First-principles data

## Cs2ZrW3O12 in C2
r2SCAN meta-GGA results
stiffness matrix element C$_{11}$: 153 GPa
stiffness matrix element C$_{12}$: 56.1 GPa
stiffness matrix element C$_{13}$: 66.7 GPa
stiffness matrix element C$_{22}$: 133 GPa
stiffness matrix element C$_{23}$: 63.7 GPa
stiffness matrix element C$_{33}$: 180 GPa

## Sc$_{3}$Co$_{2}$Ge$_{4}$ in C2/m, No. 12
r2SCAN meta-GGA results
stiffness matrix element C$_{11}$: 171 GPa
stiffness matrix element C$_{12}$: 96.4 GPa
stiffness matrix element C$_{13}$: 48.3 GPa
stiffness matrix element C$_{22}$: 198 GPa
stiffness matrix element C$_{23}$: 53.9 GPa
stiffness matrix element C$_{33}$: 230 GPa

## ZrNbMn$_{4}$ in C2/m, No. 12
r2SCAN meta-GGA results
stiffness matrix element C$_{44}$: 88.7 GPa
stiffness matrix element C$_{55}$: 83.6 GPa
stiffness matrix element C$_{66}$: 93.6 GPa
stiffness matrix element C$_{15}$: -2.1 GPa
stiffness matrix element C$_{25}$: 1.9 GPa
stiffness matrix element C$_{35}$: 5.8 GPa

## InRuO$_{4}$ in P2/c, No. 13
r2SCAN meta-GGA results
stiffness matrix element C$_{11}$: 237 GPa
stiffness matrix element C$_{12}$: 150 GPa
stiffness matrix element C$_{13}$: 158 GPa
stiffness matrix element C$_{22}$: 257 GPa
stiffness matrix element C$_{23}$: 133 GPa
stiffness matrix element C$_{33}$: 330 GPa

## RbMn(CN)$_{3}$ in P2$_{1}$/c, No. 14
r2SCAN meta-GGA results
stiffness matrix element C$_{46}$: 2.7 GPa

## AgAuF$_{5}$ in C2/c, No. 15
r²SCAN+rVV10 results
stiffness matrix element C$_{11}$: 41.5 GPa
stiffness matrix element C$_{12}$: 13.9 GPa
stiffness matrix element C$_{13}$: 47.1 GPa
stiffness matrix element C$_{22}$: 44.0 GPa
stiffness matrix element C$_{23}$: 44.0 GPa
stiffness matrix element C$_{33}$: 142 GPa

## Pt6AgAuB2 in P6/mmm, hexagonal
r2SCAN meta-GGA results
remark: elastically unstable
stiffness matrix element C$_{11}$: 289 GPa
stiffness matrix element C$_{12}$: 186 GPa
stiffness matrix element C$_{13}$: 122 GPa
stiffness matrix element C$_{33}$: 466 GPa
stiffness matrix element C$_{44}$: -7.7 GPa

## Nb(AsF$_{6}$)F$_{4}$ in P$\bar{1}$, No. 2
r²SCAN+rVV10 results
stiffness matrix element C$_{11}$: 38.2 GPa
stiffness matrix element C$_{12}$: 12.8 GPa
stiffness matrix element C$_{13}$: 7.1 GPa
stiffness matrix element C$_{22}$: 22.7 GPa
stiffness matrix element C$_{23}$: 5.7 GPa
stiffness matrix element C$_{33}$: 25.0 GPa

## strontium metaborate (SrB$_{2}$O$_{4}$) in P2$_{1}$/c, No. 14
r2SCAN meta-GGA results
stiffness matrix element C$_{46}$: -29.3 GPa

## VO2F in Cc
r2SCAN meta-GGA results
stiffness matrix element C$_{46}$: -29.2 GPa

## WMo in Cmme
r2SCAN meta-GGA results
stiffness matrix element C$_{11}$: 525 GPa
stiffness matrix element C$_{12}$: 183 GPa
stiffness matrix element C$_{13}$: 181 GPa
stiffness matrix element C$_{22}$: 483 GPa
stiffness matrix element C$_{23}$: 224 GPa
stiffness matrix element C$_{33}$: 480 GPa

## Pd$_{2}$CuZn in Fm$\bar{3}$m, No. 225
r2SCAN meta-GGA results
stiffness matrix element C$_{11}$: 213 GPa
stiffness matrix element C$_{12}$: 148 GPa
stiffness matrix element C$_{44}$: 94.9 GPa

## CaAlTeO$_{6}$ in P$\bar{3}$1c, No. 163
r2SCAN meta-GGA results
stiffness matrix element C$_{11}$: 244 GPa
stiffness matrix element C$_{12}$: 114 GPa
stiffness matrix element C$_{13}$: 68.0 GPa
stiffness matrix element C$_{33}$: 115 GPa
stiffness matrix element C$_{44}$: 39.4 GPa
stiffness matrix element C$_{15}$: 5.7 GPa

## La$_{4}$Rh$_{3}$Pt in Pmm2, No. 25
r2SCAN meta-GGA results
stiffness matrix element C$_{11}$: 126 GPa
stiffness matrix element C$_{12}$: 77.2 GPa
stiffness matrix element C$_{13}$: 60.4 GPa
stiffness matrix element C$_{22}$: 108 GPa
stiffness matrix element C$_{23}$: 75.0 GPa
stiffness matrix element C$_{33}$: 96.2 GPa

## Dy$_{2}$Ir$_{3}$Ge$_{5}$ in Ibam, No. 72
r2SCAN meta-GGA results
stiffness matrix element C$_{44}$: 72.8 GPa
stiffness matrix element C$_{55}$: 37.3 GPa
stiffness matrix element C$_{66}$: 71.7 GPa

## C$_{8}$H$_{8}$N$_{4}$S in P$\bar{1}$, No. 2
r²SCAN+rVV10 results
stiffness matrix element C$_{11}$: 26.7 GPa
stiffness matrix element C$_{12}$: 10.5 GPa
stiffness matrix element C$_{13}$: 11.1 GPa
stiffness matrix element C$_{22}$: 19.5 GPa
stiffness matrix element C$_{23}$: 5.8 GPa
stiffness matrix element C$_{33}$: 42.8 GPa

## BaLaSi4N7 in P63mc
r2SCAN meta-GGA results
stiffness matrix element C$_{11}$: 264 GPa
stiffness matrix element C$_{12}$: 120 GPa
stiffness matrix element C$_{13}$: 105 GPa
stiffness matrix element C$_{33}$: 300 GPa
stiffness matrix element C$_{44}$: 92.0 GPa

## C12H11CuIN3O in P-1
r²SCAN+rVV10 results
stiffness matrix element C$_{24}$: 0.8 GPa
stiffness matrix element C$_{25}$: 0.3 GPa
stiffness matrix element C$_{26}$: 12.0 GPa
stiffness matrix element C$_{34}$: 0.1 GPa
stiffness matrix element C$_{35}$: -0.5 GPa
stiffness matrix element C$_{36}$: 3.3 GPa

## Cu$_{2}$GaF$_{6}$ in Pnnm, No. 58
r2SCAN meta-GGA results
stiffness matrix element C$_{44}$: 23.2 GPa
stiffness matrix element C$_{55}$: 13.3 GPa
stiffness matrix element C$_{66}$: 16.8 GPa

## Ba$_{3}$AsP$_{2}$ in P$\bar{6}$2m, No. 189
r²SCAN+rVV10 results
stiffness matrix element C$_{11}$: 61.8 GPa
stiffness matrix element C$_{12}$: 32.1 GPa
stiffness matrix element C$_{13}$: 27.5 GPa
stiffness matrix element C$_{33}$: 60.9 GPa
stiffness matrix element C$_{44}$: 21.3 GPa

## Rh$_{7}$Sn$_{3}$ in C2/m, No. 12
r2SCAN meta-GGA results
stiffness matrix element C$_{11}$: 318 GPa
stiffness matrix element C$_{12}$: 169 GPa
stiffness matrix element C$_{13}$: 145 GPa
stiffness matrix element C$_{22}$: 296 GPa
stiffness matrix element C$_{23}$: 169 GPa
stiffness matrix element C$_{33}$: 304 GPa

## Nb$_{21}$S$_{8}$ in I4/m, No. 87
r2SCAN meta-GGA results
stiffness matrix element C$_{11}$: 292 GPa
stiffness matrix element C$_{12}$: 155 GPa
stiffness matrix element C$_{13}$: 130 GPa
stiffness matrix element C$_{33}$: 317 GPa
stiffness matrix element C$_{44}$: 89.1 GPa
stiffness matrix element C$_{66}$: 75.3 GPa

## V$_{4}$Cr$_{3}$Ni in Pmmm, No. 47
r2SCAN meta-GGA results
stiffness matrix element C$_{44}$: 95.6 GPa
stiffness matrix element C$_{55}$: 65.8 GPa
stiffness matrix element C$_{66}$: 67.0 GPa

## strontium orthoborate (Sr$_{3}$(BO$_{3}$)$_{2}$) in C2/m, No. 12
r2SCAN meta-GGA results
stiffness matrix element C$_{46}$: 14.5 GPa